Computed values

GGA-PBEsol predicts that AlTi₂W in P4/mmm has a single-crystal elastic constant C13 of 108.0 GPa, a single-crystal elastic constant C33 of 219.2 GPa, a single-crystal elastic constant C44 of 87.78 GPa, a Poisson's ratio (Hill) of 0.280, a polycrystalline longitudinal elastic wave velocity vl of 5.674 km s⁻¹ and a transverse elastic wave velocity in the polycrystal of 3.135 km s⁻¹.
GGA-PBEsol gives Sr2MgLi in P4mm a single-crystal elastic constant C13 of 10.79 GPa, a single-crystal elastic constant C33 of 31.01 GPa, a single-crystal elastic constant C44 of 14.30 GPa, a polarization-averaged intraband plasma energy of 3.220 eV, an in-plane Drude plasma frequency of 3.398 eV and a ρ × λ (directional average) of 25.54 10⁻¹⁶ Ω m².
LDA predicts that ordered LiNbSe₁.₅Te₀.₅ in P3m1 has a single-crystal elastic constant C13 of 39.39 GPa, a single-crystal elastic constant C33 of 105.0 GPa, a single-crystal elastic constant C44 of 45.06 GPa, a Poisson's ratio (Hill) of 0.222, a polycrystalline longitudinal elastic wave velocity vl of 4.624 km s⁻¹ and a transverse elastic wave velocity in the polycrystal of 2.766 km s⁻¹.
HSE06 predicts that AlCo₂Si in P4/mmm has a single-crystal elastic constant C13 of 143.0 GPa, a single-crystal elastic constant C33 of 334.8 GPa, a single-crystal elastic constant C44 of 131.7 GPa, a maximum local spin moment of 0.928 μ_B, a Poisson's ratio (Hill) of 0.261 and a polycrystalline longitudinal elastic wave velocity vl of 7.429 km s⁻¹.
GGA-PBEsol gives Al5P3As2 in R3m a single-crystal elastic constant C13 of 43.08 GPa, a single-crystal elastic constant C33 of 155.9 GPa, a single-crystal elastic constant C44 of 37.88 GPa, a Poisson's ratio (Hill) of 0.273, a Vickers hardness predicted by an empirical model of 6.516 GPa and a polycrystalline longitudinal elastic wave velocity vl of 6.872 km s⁻¹.
HSE06 predicts that Ba₃Bi₂FeO₉ in P3̄m1 has a single-crystal elastic constant C13 of 82.80 GPa, a single-crystal elastic constant C33 of 238.8 GPa, a single-crystal elastic constant C44 of 74.24 GPa, a maximum local spin moment of 4.115 μ_B, a Poisson's ratio (Hill) of 0.265 and a polycrystalline longitudinal elastic wave velocity vl of 5.526 km s⁻¹.
GGA-PBEsol gives SrPtGa2 in R-3m a single-crystal elastic constant C13 of 30.73 GPa, a single-crystal elastic constant C33 of 85.58 GPa, a single-crystal elastic constant C44 of 26.61 GPa, a polarization-averaged intraband plasma energy of 5.017 eV, an in-plane Drude plasma frequency of 5.850 eV and a Drude plasma energy ħω_p along the c axis of 2.657 eV.
GGA-PBEsol gives CsAsS2 in R-3m a single-crystal elastic constant C13 of 30.19 GPa, a single-crystal elastic constant C33 of 102.9 GPa, a single-crystal elastic constant C44 of 30.75 GPa, a Poisson's ratio (Hill) of 0.242, a polycrystalline longitudinal elastic wave velocity vl of 4.411 km s⁻¹ and a transverse elastic wave velocity in the polycrystal of 2.575 km s⁻¹.
GGA-PBEsol predicts that SrCa2As2 in P-3m1 has a single-crystal elastic constant C13 of 28.72 GPa, a single-crystal elastic constant C33 of 44.24 GPa, a single-crystal elastic constant C44 of 32.44 GPa, a Poisson's ratio (Hill) of 0.268, a polycrystalline longitudinal elastic wave velocity vl of 4.388 km s⁻¹ and a transverse elastic wave velocity in the polycrystal of 2.470 km s⁻¹.
N12 gives LiNbO3-type magnesium titanate in R3c a single-crystal elastic constant C13 of 93.76 GPa, a single-crystal elastic constant C33 of 267.8 GPa, a single-crystal elastic constant C44 of 69.22 GPa, a Poisson's ratio (Hill) of 0.290, a polycrystalline longitudinal elastic wave velocity vl of 8.387 km s⁻¹ and a transverse elastic wave velocity in the polycrystal of 4.558 km s⁻¹. Experiment gives MgTiO3 (ilmenite structure, R-3) a longitudinal speed of sound of 8.38 km/s (polycrystal) and a transverse speed of sound of 4.49 km/s (polycrystal).
r²SCAN gives CdGdPtGe2 in I-4m2 a single-crystal elastic constant C13 of 83.38 GPa, a single-crystal elastic constant C33 of 170.4 GPa, a single-crystal elastic constant C44 of 49.17 GPa, a maximum local spin moment of 7.126 μ_B, a Poisson's ratio (Hill) of 0.322 and a polycrystalline longitudinal elastic wave velocity vl of 3.985 km s⁻¹.
HSE03 gives La₂PdTe in R3̄m a single-crystal elastic constant C13 of 43.34 GPa, a single-crystal elastic constant C33 of 95.14 GPa, a single-crystal elastic constant C44 of 16.62 GPa, a Poisson's ratio (Hill) of 0.345, a polycrystalline longitudinal elastic wave velocity vl of 3.459 km s⁻¹ and a transverse elastic wave velocity in the polycrystal of 1.681 km s⁻¹.
GGA-PBEsol gives In₂ScZn in P4/mmm a single-crystal elastic constant C13 of 47.76 GPa, a single-crystal elastic constant C33 of 133.1 GPa, a single-crystal elastic constant C44 of 50.23 GPa, a Poisson's ratio (Hill) of 0.243, a polycrystalline longitudinal elastic wave velocity vl of 4.414 km s⁻¹ and a transverse elastic wave velocity in the polycrystal of 2.573 km s⁻¹.
GGA-PBEsol predicts that Ba2SrMg in P4/mmm has a single-crystal elastic constant C13 of 10.84 GPa, a single-crystal elastic constant C33 of 14.95 GPa, a single-crystal elastic constant C44 of 13.07 GPa, a polarization-averaged intraband plasma energy of 2.419 eV, an in-plane Drude plasma frequency of 2.703 eV and a Drude plasma energy ħω_p along the c axis of 1.716 eV.
GGA-PBEsol predicts that Cs2Sn2O3 in R-3m has a single-crystal elastic constant C13 of 3.64 GPa, a single-crystal elastic constant C33 of 32.98 GPa, a single-crystal elastic constant C44 of 10.04 GPa, a Poisson's ratio (Hill) of 0.204, a polycrystalline longitudinal elastic wave velocity vl of 3.094 km s⁻¹ and a transverse elastic wave velocity in the polycrystal of 1.886 km s⁻¹.
GGA-PBEsol predicts that Cu2CdGeS4 in I-42m has a single-crystal elastic constant C13 of 66.89 GPa, a single-crystal elastic constant C33 of 98.56 GPa, a single-crystal elastic constant C44 of 39.64 GPa, a Poisson's ratio (Hill) of 0.337, a polycrystalline longitudinal elastic wave velocity vl of 5.023 km s⁻¹ and a transverse elastic wave velocity in the polycrystal of 2.488 km s⁻¹.
GGA-PBEsol gives ordered Cs₂NaAs₀.₅P₀.₅ in P6̄m2 a single-crystal elastic constant C13 of 9.06 GPa, a single-crystal elastic constant C33 of 8.12 GPa, a single-crystal elastic constant C44 of 10.42 GPa, a Poisson's ratio (Hill) of 0.243, a polycrystalline longitudinal elastic wave velocity vl of 2.296 km s⁻¹ and a transverse elastic wave velocity in the polycrystal of 1.338 km s⁻¹.
GGA-PBEsol predicts that BaMgTe₂ in R3̄m has a single-crystal elastic constant C13 of 29.14 GPa, a single-crystal elastic constant C33 of 65.51 GPa, a single-crystal elastic constant C44 of 23.38 GPa, a Poisson's ratio (Hill) of 0.299, a polycrystalline longitudinal elastic wave velocity vl of 3.506 km s⁻¹ and a transverse elastic wave velocity in the polycrystal of 1.877 km s⁻¹.
GGA-PBEsol predicts that CoIn₃Ni₂ in P4/mmm has a single-crystal elastic constant C13 of 125.5 GPa, a single-crystal elastic constant C33 of 175.1 GPa, a single-crystal elastic constant C44 of 77.56 GPa, a maximum local spin moment of 0.577 μ_B, a Poisson's ratio (Hill) of 0.340 and a polycrystalline longitudinal elastic wave velocity vl of 4.634 km s⁻¹.
HSE06 gives BNiRh₂Ti in P4/mmm a single-crystal elastic constant C13 of 114.5 GPa, a single-crystal elastic constant C33 of 374.6 GPa, a single-crystal elastic constant C44 of 52.27 GPa, a maximum local spin moment of 0.896 μ_B, a Poisson's ratio (Hill) of 0.329 and a polycrystalline longitudinal elastic wave velocity vl of 5.978 km s⁻¹.
GGA-PBEsol predicts that Ti2MoNi in P4/mmm has a single-crystal elastic constant C13 of 113.1 GPa, a single-crystal elastic constant C33 of 286.8 GPa, a single-crystal elastic constant C44 of 40.15 GPa, a Poisson's ratio (Hill) of 0.371, a polycrystalline longitudinal elastic wave velocity vl of 5.754 km s⁻¹ and a transverse elastic wave velocity in the polycrystal of 2.609 km s⁻¹.
HSE06 predicts that In₃VZr₂ in R3̄m has a single-crystal elastic constant C13 of 55.34 GPa, a single-crystal elastic constant C33 of 199.4 GPa, a single-crystal elastic constant C44 of 77.01 GPa, a maximum local spin moment of 2.465 μ_B, a Poisson's ratio (Hill) of 0.217 and a polycrystalline longitudinal elastic wave velocity vl of 5.032 km s⁻¹.
HISS+SOC gives Na3AuI2 in I4/mmm a single-crystal elastic constant C13 of 7.04 GPa, a single-crystal elastic constant C33 of 35.12 GPa, a single-crystal elastic constant C44 of 6.00 GPa, a Poisson's ratio (Hill) of 0.278, a polycrystalline longitudinal elastic wave velocity vl of 2.517 km s⁻¹ and a transverse elastic wave velocity in the polycrystal of 1.396 km s⁻¹.
GGA-PBEsol predicts that CsRhSe2 in R-3m has a single-crystal elastic constant C13 of 36.80 GPa, a single-crystal elastic constant C33 of 77.65 GPa, a single-crystal elastic constant C44 of 31.91 GPa, a Poisson's ratio (Hill) of 0.274, a polycrystalline longitudinal elastic wave velocity vl of 3.899 km s⁻¹ and a transverse elastic wave velocity in the polycrystal of 2.176 km s⁻¹.